Compound & Theory & Remark & Result \\
\hline
substitutional Se on the S site in freestanding 1T-SnS$_{2}$ monolayer & r²SCAN+rVV10 & - & ground-state charge for electron chemical potential at midgap 0.00 e \\
an adatom of Na on free-standing monolayer 2H-WS2 & rev-vdW-DF2 & - & ground-state charge for electron chemical potential at midgap 1 e \\
an adatom of N on free-standing monolayer 2H-MoS2 & r²SCAN+rVV10 & - & ground-state charge for electron chemical potential at midgap 0.00 e \\
V_O point defect in a suspended BiOCl monolayer & dielectric-dependent range-separated hybrid r²SCAN & - & ground-state charge for electron chemical potential at midgap 2 e; upper end of the range of stable charges 2 e; lowest thermodynamically stable charge state -2 e \\
Sn_Si defect in a free-standing WSi$_{2}$N$_{4}$ monolayer & HSE06 & - & ground-state charge for electron chemical potential at midgap -1 e; upper end of the range of stable charges 0.00 e; lowest thermodynamically stable charge state -2 e \\
substitutional As on the S site in freestanding 1T-HfS$_{2}$ monolayer & HSE06 & a further charge may be stable & ground-state charge for electron chemical potential at midgap -1 e; upper end of the range of stable charges 2 e; lowest thermodynamically stable charge state -1 e \\
Ta_W–H_ad complex in free-standing monolayer 2H-WSe$_{2}$ & rev-vdW-DF2 & - & ground-state charge for electron chemical potential at midgap 0.00 e \\
coplanar S vacancy pair on neighbouring sites in free-standing 1T-PtS$_{2}$ monolayer & r²SCAN+rVV10 & - & ground-state charge for electron chemical potential at midgap 0.00 e \\
C replacing B next to a vacant N site in a free-standing h-BN monolayer & HSE06 & - & ground-state charge for electron chemical potential at midgap 0.00 e; upper end of the range of stable charges 1 e; lowest thermodynamically stable charge state -1 e \\
S on Ge's site in free-standing monolayer GeS (puckered) & r²SCAN+rVV10 & - & ground-state charge for electron chemical potential at midgap 0.00 e \\
single CO-for-Se substitution in freestanding 1L InSe & HSE06 & a charge is only barely stable & ground-state charge for electron chemical potential at midgap 0.00 e; upper end of the range of stable charges 2 e; lowest thermodynamically stable charge state 0.00 e \\
O_Te substitution with a neighbouring V_Te on the far side of free-standing 1L 2H-MoTe$_{2}$ & HSE06 & a charge is only barely stable & ground-state charge for electron chemical potential at midgap 0.00 e; upper end of the range of stable charges 1 e; lowest thermodynamically stable charge state -1 e \\